a Si DB (N_3 back-bonds) with added F near the Si₃N₄/GaN(11̄00) interface (depth in a-Si₃N₄ = 5.0 Å, relative to interface 2) was studied in r²SCAN (remark: one site in one model; shallow levels aren't counted; a lower structure may be missing), where its charge state stable throughout the band gap of GaN equals 0.00 e.
a Ga dangling bond (backed by three N) with added H near the interface of Al2SiO5 on GaN(0001) (0.8 Å into the GaN from interface 1, the Ga face, (0001), of GaN against Al2SiO5) was studied in HSE (remark: one site in one model; shallow levels aren't counted; a lower structure may be missing; a form with H as a separate proton is probably lower), where its charge state stable throughout the band gap of GaN equals 0.00 e.
O_N near the Al₂O₃/GaN(0001) interface (GaN side of interface 2, the N-face (0001̄) of GaN facing Al₂O₃, 1.1 Å in, 1 Al and 3 Ga neighbours) was studied in HSE (remark: one site in one model; shallow levels aren't counted), where its charge state stable throughout the band gap of GaN equals 1 e.
Within HISS, near-interface O vacancy in HfO₂/GaN(0001) (interface 1 between GaN (Ga face, (0001)) and amorphous HfO₂, 3.0 Å into the HfO₂, 3 Hf nearest neighbours) (remark: one site in one model; shallow levels aren't counted; the defect moves or rebonds away from this site; a lower structure may be missing) is found to have a charge state stable throughout the band gap of GaN of 2 e.